Simulation summary

a substrate-free Hf0.5Zr0.5O2 film 6 cation layers thick, cut parallel to the (001) plane of the antipolar Pbca crystal (indices defined for lattice constants 10.0, 5.2, 5.1 Å, hafnium and zirconium occupying alternate planes, nothing adsorbed) was studied in r2SCAN+rVV10 (remark: not checked against measurements), where its average bond length of 2-fold coordinated surface O equals 2.00 Å, its average Bader charge of 2-fold coordinated surface O equals -1.26 e, its average bond length of 3-fold coordinated surface O equals 2.13 Å, its average Bader charge of 3-fold coordinated surface O equals -1.32 e, its average bond length of 4-fold coordinated surface O equals 2.24 Å and its average Bader charge of 4-fold coordinated surface O equals -1.36 e.

Fe diffusion along the Σ5(210)[001] STGB in fcc Cu was studied in r²SCAN (remark: this method missed its lab check), where its Em(Fe_i) along [001], interstitial or interstitialcy equals 0.91 eV.

Within HSE06 ΔSCF on r2SCAN+rVV10 geometries, a surface Hf atom (bonded to 6 O, and to O of the adsorbate; 1.8 Å below the adsorbate-free surface's top heavy atom) beside the adsorbed product of the step (O)2Hf(C5H5)(NMe2)* + H2O → (O)2Hf(C5H5)(OH)* + HNMe2 (earlier: HfCp(NMe2)3 binds at O-H and loses NMe2 as HNMe2, then the grafted group loses NMe2 as HNMe2 to another O-H) on monoclinic HfO2(-111) hydroxylated to 2.3 bridged and 2.3 terminal OH groups/nm² (surface coverage 0.76 nm⁻²) (remark: its lab check passed, but had no case like this; its calibration, in a metal, may not carry over; the product may have lower forms; less sure for a transition metal in a compound) is found to have a Hf 4f7/2 BE (vs. E_vac of the adsorbate-free surface, one-point calibration to experiment) of 21.42 eV.

Within ωB97X-D3(BJ), gaseous MoCp(NH2) (name: amido(cyclopentadienyl)molybdenum) is found to have a vibrational zero-point energy of 2.942 eV.

NiCp(NO) adsorbed on Ni/Si-terminated NiSi(111) was studied in rev-vdW-DF2 (remark: this method missed its lab check), where its ΔE_ads (negative for stable adsorption) equals -2.77 eV and its formation energy referenced to solid Ni and gas-phase CH4, NH3, H2O and H2 equals 6.42 eV.

C15 Al2Ca (Fd-3m) was studied in PBEsol + Boltzmann transport (remark: the same calculation in r2SCAN missed its lab check), where its intrinsic (phonon-limited) resistivity ρ at 295 K equals 10.2 uOhm cm, its intrinsic (phonon-limited) resistivity ρ at 373 K equals 13.4 uOhm cm and its intrinsic (phonon-limited) resistivity ρ at 673 K equals 25.5 uOhm cm.

La-substituted m-phase ZrO2 (P21/c) with a La cation fraction of 6.25% and a compensating O-vacancy fraction of 1.56% (in-plane lattice fixed to the polar phase's (001) plane at -1% biaxial strain, most stable orientation of this phase, one Zr30La2O63 special quasirandom structure) was studied in r²SCAN (remark: not checked against measurements), where its mean strain-clamped static permittivity, electronic plus ionic equals 20.5, its static relative permittivity perpendicular to the film plane, strain held fixed, long axis along the normal and twofold axis lying in the plane equals 17.5, its ε∞ (mean) equals 4.86, its smallest eigenvalue of the static εr tensor at zero strain change equals 17.3, its middle eigenvalue of the static dielectric tensor at fixed strain equals 21.9 and its maximum principal static dielectric constant, strain-clamped equals 22.4.

Within harmonic transition-state theory on rev-vdW-DF2, the CHOH* → CH* + OH* step on the Al-terminated (110) facet of γ-TiAl (remark: this method missed its lab check on barriers) is found to have a base-10 logarithm of the forward reaction rate constant in s⁻¹ at 200 °C of 12.8, a base-10 logarithm of the forward reaction rate constant in s⁻¹ at 300 °C of 12.8, a base-10 logarithm of the forward reaction rate constant in s⁻¹ at 400 °C of 12.8 and a log10 kb (s⁻¹ per site, unit coverages) at 300 °C of -6.2.

An O atom (bonded to 1 In and 2 Ga; 3.45 Å from the defect) at an O vacancy (charge 0; the missing O was bonded to 3 In and 1 Zn; nearest metals Zn at 1.6 Å, In at 2.0 Å, In at 2.3 Å, In at 2.5 Å and Zn at 3.0 Å) in non-crystalline InGaZnO4 was studied in HSE06 on r2SCAN geometries (remark: such values missed their lab check; a learned potential made the glass), where its ¹⁷O QCC (C_Q) equals 4.55 MHz.

Within r2SCAN+rVV10, antipolar orthorhombic (Pbca) ZrO2 with Y on 12.5% of the cation sites and compensating vacancies on 3.12% of the O sites, with the dopants filling adjacent cation planes in turn, normal to the polar phase's b axis (stress-free, Zr28Y4O62 cell) is found to have an average Bader charge of Y of 2.24 e, an average Bader charge of Zr of 2.68 e and an average Bader charge of O of -1.36 e.

polar orthorhombic (Pca21) ZrO2 with Ca on 3.12% of the cation sites and compensating vacancies on 1.56% of the O sites (stress-free, one quasi-random Zr31CaO63 cell) was studied in r2SCAN+rVV10, where its Z*(Ca), mean equals 2.55 e, its Z*(Zr), mean equals 5.34 e and its Z*(O), mean equals -2.67 e.

Within r²SCAN, interstitial N in diamond cubic Si (Fd-3m) (net spin 1 μB at charge 0 and 0 μB at charge -1, in a metastable form at charge 0) is found to have a total mass-weighted distortion ΔQ (0/-1) of 1.77 amu^½ Å and a peak atomic displacement for the 0/-1 charge-state pair of 0.33 Å.

Within r2SCAN+rVV10, Hf0.5Zr0.5O2:Al (Pca2₁, 6.25% cation-site substitution, 1.56% of O sites vacant for charge balance) (in-plane lattice fixed to the polar phase's (001) plane at -3% biaxial strain, most stable orientation of this phase, one Hf15Zr15Al2O63 special quasirandom structure) is found to have a V per cation of 32.76 Å3 and a half the trace of the in-plane stress tensor (tensile positive) of -4.9 GPa.

The reaction O-H* + Mo(NtBu)2(NMe2)2 → O-Mo(NtBu)2(NMe2)* + HNMe2 (Mo(NtBu)2(NMe2)2 = bis(tert-butylimido)bis(dimethylamido)molybdenum) at a full inhibitor layer of bis(dimethylamino)dimethylsilane (bound by SiMe2(NMe2)2 + H* → SiC4H12N* + C2H7N; 1.8 per nm²) on amorphous Al2O3 with 7.2 OH per nm² (1.11 nm² cell) was studied in HSE06-D3(BJ)//r2SCAN+rVV10 (remark: not checked against measurements; one patch of a glass that a learned potential made; the separated products may be too high; the slab has a lower form), where its ΔE, separated reactants → separated products equals 0.21 eV.

One He atom in low-k organosilicate glass (SiCOH) with a 1:3 CH3:Si ratio (Si30C10O55H30 supercell) (deepest energy well in a single cell, centered 2.98 Å from the closest atom of the undisturbed matrix, with a closest contact of 2.99 Å between He and O) was studied in PBE0-D3(BJ) on r2SCAN+rVV10 geometries (remark: not checked against measurements; the glass is a bond-switching model), where its E(host + dissolved gas) − E(host) − E(free gas) equals -0.05 eV.

Within r²SCAN, Mg2 Ni3 P1 (R-3m) (remark: not checked against measurements) is found to have an area fraction of open FS sheets of 91 % and a closed electron pockets, proportion of FS area of 9 %.

The reaction Ru(EtCp)2 → C14H17Ru* + H* (by C-H scission, on the surface's metal atoms; Ru(EtCp)2 = bis(ethylcyclopentadienyl)ruthenium) at a full inhibitor layer of benzotriazole (bound by benzotriazole → C6H4N3* + ½ H2; 5.0 per nm²) on pristine TiN(100) (1.78 nm² surface unit cell) was studied in r2SCAN+rVV10 (remark: not checked against measurements; from a constrained structure, not a true saddle), where its transition-state energy referenced to the reactants at infinite separation equals 4.41 eV, its activation barrier from the adsorbed state equals 5.09 eV and its ΔETS, inhibited minus uninhibited surface, each at its best site equals 4.08 eV.

Pd at the Ga position (PdGa) in gallium(III) nitride (ground-state configuration in each charge state) was studied in HSE (remark: not checked against measurements), where its change in defect formation energy at -1.5% volumetric strain under hydrostatic deformation, charge state 0 equals 100 meV, its change in defect formation energy at +1.5% volumetric strain under hydrostatic deformation, charge state 0 equals -97 meV, its ΔE_form (-2% biaxial strain, (001) plane, q = 0) equals 182 meV, its ΔE_form (+2% biaxial strain, (001) plane, q = 0) equals -198 meV, its formation energy at -1% strain under [100] uniaxial stress relative to the unstrained crystal, charge state 0, energetically most favourable orientation equals 31 meV and its formation energy at +1% strain under [100] uniaxial stress relative to the unstrained crystal, charge state 0, energetically most favourable orientation equals -34 meV.

Within RPBE, substitutional Pd (PdNi) in nickel is found to have a solute local moment of 0.2 μ_B and a defect-induced magnetic moment change ΔM of -0.3 μ_B.

gaseous C6H16Cl2GeN2 (SMILES CN(C)CC[N+](C)(C)[Ge-]([Cl])[Cl]) (from the crystal with space group P21/c, 4 formula units per primitive cell) was studied in rev-vdW-DF2, where its dipole moment equals 7.73 D, its mean Ge–Cl bond distance equals 2.310 Å and its mean Ge–N bond distance equals 2.291 Å.

Within ωB97M-V//ωB97X-D3(BJ), the vapor-phase conversion of SnCl2 and SiH3 into SnCl and SiH3Cl by an abstraction mechanism is found to have a ratio of the Eckart tunneling-corrected to the uncorrected rate constant for the highest TS at 100 °C of 1, a ratio of the Eckart tunneling-corrected to the uncorrected rate constant for the highest TS at 200 °C of 1, a ratio of the Eckart tunneling-corrected to the uncorrected rate constant for the highest TS at 300 °C of 1 and a ratio of the Eckart tunneling-corrected to the uncorrected rate constant for the highest TS at 400 °C of 1.

Within r2SCAN + transition-state theory with a kT/h prefactor, a Si dangling bond (backed by three Si) near the interface of SiO2 on Si0.75Ge0.25(001) strained to Si (0.8 Å into the Si0.75Ge0.25 from interface 2, total charge 0, reaction: Si-H + H′2 → Si-H′ + HH′) (remark: one path at one site in one model; the same calculation in HSE06 missed its lab check) is found to have a log10(kf/s⁻¹) with zero-point energy correction at 125 °C of -17.7, a log10(kf/s⁻¹) with zero-point energy correction at 400 °C of -4.9, a decadic logarithm of the ZPVE-corrected rate constant of the reverse reaction in s⁻¹ at 125 °C of -17.7 and a decadic logarithm of the ZPVE-corrected rate constant of the reverse reaction in s⁻¹ at 400 °C of -4.9.

One CH4 molecule in methylated silica glass (SiCOH) with three Si atoms for every two methyl groups (simulation cell Si27C18O45H54) (diffusion bottleneck in a single cell, its center 1.98 Å from the closest atom of the guest-free glass, closest contact d(H···H) = 2.02 Å) was studied in PBE0-D3(BJ) on r2SCAN+rVV10 geometries (remark: not checked against measurements; the glass is a bond-switching model; one of the path's saddles is unconfirmed, so the barrier may be too low), where its permeation activation energy EP (maximum along the most favorable pathway through the glass, measured from the free gas) equals 0.02 eV and its diffusion barrier (highest point on the lowest-barrier path through the glass, relative to the lowest-energy site) equals 0.30 eV.

Within PBE0-D3(BJ)//ωB97X-D3(BJ), gaseous Co(O)H2⁻ (triplet, anion of: dihydridooxocobalt) (remark: the singlet is spin-contaminated, so the true gap is probably about twice this; a ground state's spin is unsure) is found to have an Eel(S = 0) − Eel(S = 1) of 0.45 eV.

gallium(III) arsenide (F-43m) (sheared along [11-2] on the (111) plane with hydrostatic pressure held at 4 GPa, remaining stresses relaxed, stress and strain referenced to the hydrostatically compressed crystal) was studied in r²SCAN, where its minimum acoustic wave modulus ρv_min² (24.5% shear strain) equals 7.5 GPa.

the gas-phase reaction MoO2(iPr-amd)2 + H2 → MoO2H(iPr-amd) + HiPr-amd (iPr-amd: N,N'-diisopropylacetamidinato) was studied in transition-state theory on ωB97M(2)//PBE0-D3(BJ) (remark: not checked against measurements), where its log10(k′/s⁻¹), with k′ the pseudo-first-order rate constant at 100 Pa co-reactant and 200 °C equals -12.5, its log10(k′/s⁻¹), with k′ the pseudo-first-order rate constant at 100 Pa co-reactant and 300 °C equals -9.8 and its log10(k′/s⁻¹), with k′ the pseudo-first-order rate constant at 100 Pa co-reactant and 400 °C equals -7.8.

Within GGA-PBEsol, S on the Al site at the coincidence interface between Al3Sc(111) and N-terminated TiN(111) (one solute atom per 0.87 nm², with TiN strained -3.4% and -3.4% to fit a 1:4 surface-cell match at 0° rotation) (remark: the same calculation in r2SCAN missed its lab check; an idealized interface, with no sites tried inside the TiN; the conductor would break within itself first) is found to have a Rice-Wang embrittlement energy per solute atom, signed negative for embrittlers and positive for cohesion enhancers, solute ending up on the Al3Sc fracture surface of -1.25 eV.

Within RPBE//rev-vdW-DF2, the Langmuir–Hinshelwood step Mo(OH)* + H* → Mo* + H2O* on Si-terminated Mo3Si(110) (remark: the saddle is only one stage's, and another may be higher; DFT didn't follow the whole path) is found to have an activation energy relative to the separately adsorbed reactants of 1.63 eV.

Within ωB97M-V//ωB97X-D3(BJ), the gas-phase dissociative ionization e⁻ + CMe → C + CH3⁺ + 2 e⁻ (remark: not checked against measurements) is found to have a minimum energy thermochemically required for the reaction at 0 K of 13.53 eV.

Within GGA-PBEsol, wurtzite AlN co-doped with Zn (8.33% of cation sites) and Ti (8.33% of cation sites) ((0001) thin film under +1% biaxial strain, one quasirandom Al40Zn4Ti4N48 supercell, monodomain state) (remark: not checked against measurements) is found to have an elastic stiffness C11 of 333 GPa, an elastic stiffness C12 of 129 GPa, an elastic stiffness C13 of 114 GPa, an elastic stiffness C33 of 276 GPa and an elastic stiffness C44 of 104 GPa.

The etch step Cl2(g) → Cl (on 1 O) + Cl (on 1 Sn) (Cl2 breaking its Cl-Cl bond) on bare (110) surface of rutile SnO2 (1.29 nm² supercell) was studied in r2SCAN+rVV10 (remark: sensitive to the slab's thickness), where its scissile Cl–Cl bond length in the transition-state geometry equals 2.19 Å.

the reaction RuCp2* → Ru(cyclo[CCHCHCHCH])(Cp)* + H* on Al-terminated RuAl(100) precovered with 22.3 Ru per nm² (1.61 nm² surface supercell) was studied in harmonic transition-state theory on RPBE//rev-vdW-DF2 (remark: it may split as it lands; the barrier may be far too high, as the path may not begin at the reactant's lowest pose; the program warned about an electronic state; the search may have missed a lower arrangement of the layer; may be too fast, as any rise to the separated fragments isn't counted), where its base-10 logarithm of the forward reaction rate constant in s⁻¹ at 200 °C equals -0.4, its base-10 logarithm of the forward reaction rate constant in s⁻¹ at 300 °C equals 1.9 and its base-10 logarithm of the forward reaction rate constant in s⁻¹ at 400 °C equals 3.5.